{"compound": "Ga2Al2N3As", "space_group": "Cm", "method": "DFT-LDA", "DOS near EF (about ±0.4 eV) [states/eV per atom]": 0.048}
{"compound": "ordered Ga0.5Al0.5N", "space_group": "P3m1", "system": "neutral aluminum self-interstitial (Al_i), under +2% of biaxial strain in the (0001) plane, 32-atom cell, from the pure elements", "method": "DFT-LDA", "remark": "doubtful: it includes the strain energy of another functional's geometry", "formation energy [eV]": 6.2}
{"compound": "ordered Hf0.5Zr0.5TiN", "space_group": "Cmmm", "method": "DFT (PBEsol)", "lowest zone-centre optic mode frequency (negative when imaginary) [1/cm]": 57.14}
{"compound": "HfNbN2", "space_group": "P-6m2", "system": "C substituting for N, 1 in 18", "method": "DFT (PBEsol)", "ΔE_sub [eV]": 1.6}
{"compound": "ZrPtSi", "space_group": "Pnma", "system": "(001) surface, 11.3 Å film", "method": "DFT (PBEsol)", "γ_surf [J/m^2]": 2.6}
{"compound": "ZnInAlO4", "space_group": "Imma", "method": "SevenNet-l3i5 (machine-learned potential)", "shear modulus (VRH average) [GPa]": 72.05, "VRH Young's modulus [GPa]": 187.9, "Poisson's ratio νH in the Hill approximation": 0.304, "polycrystalline longitudinal sound velocity [km s⁻¹]": 6.769, "aggregate shear-wave velocity VS [km s⁻¹]": 3.592, "elastic Debye temperature θD [K]": 529.2}
{"compound": "Cd3Hg3STe5", "space_group": "Cm", "system": "Au substituting for Hg (site 1 of 3), 1 in 9", "method": "DFT (PBEsol)", "ΔE_sub [eV]": 0.8}
{"compound": "Ge5C", "space_group": "I-4m2", "system": "neutral H interstitial, 30-atom cell, Ge-rich", "method": "PW91", "remark": "doubtful: it includes the strain energy of another functional's geometry", "formation energy [eV]": -0.3}
{"compound": "Sc2InN3", "system": "(001) film, about 10 Å thick ({110} on the underlying cubic axes), with Ga for the outermost Sc", "method": "DFT (PBEsol)", "average nearest-neighbor distance [Å]": 2.104, "geometric thickness (center to center of the outermost atoms) [Å]": 7.771, "nearest-neighbor distance between a substituted site and the rest of the film [Å]": 2.049}
{"compound": "ilmenite-type lithium metatantalate", "system": "tungsten dopant on a tantalum site (W_Ta), 25% W", "method": "DFT (PBEsol)", "total magnetization of the cell [μ_B]": 1, "maximum atom-resolved spin moment [μ_B]": 0.597}
{"compound": "YAl4N5", "space_group": "R-3m", "method": "AM05", "calculated largest eigenvalue gap in the neighborhood of the Fermi level [eV]": 0.307, "calculated highest occupied to lowest unoccupied eigenvalue gap [eV]": 0.307}
{"compound": "ZrSn3Se8", "space_group": "P-3m1", "system": "sheet, 2 layers", "method": "revTPSS", "directionally averaged hole effective mass (harmonic mean) [m0]": 0.533}
{"compound": "Ga3AlN3P", "space_group": "P3m1", "method": "DFT (PBE)", "DOS near EF (about ±0.4 eV) [states/eV per atom]": 0.062}
{"compound": "dipotassium trisulfide(100) slab", "space_group": "Cmc2_1", "system": "7.1 Å film", "method": "DFT (PBEsol)", "calculated direct band gap [eV]": 1.687}
{"compound": "Ga2PSb", "space_group": "P3m1", "system": "Te substituting for Sb, 1 in 9", "method": "DFT-LDA", "remark": "doubtful: it includes the strain energy of another functional's geometry", "ΔE_sub [eV]": 0.1}
{"compound": "A15 niobium stannide", "system": "antimony dopant on a tin site (Sb_Sn), 12.5% Sb", "method": "DFT (PBE)", "a-axis lattice constant [Å]": 5.312, "avg. dopant–NN distance (12 neighbors) [Å]": 2.958, "lattice volume change on a per-atom basis [%]": -0.210}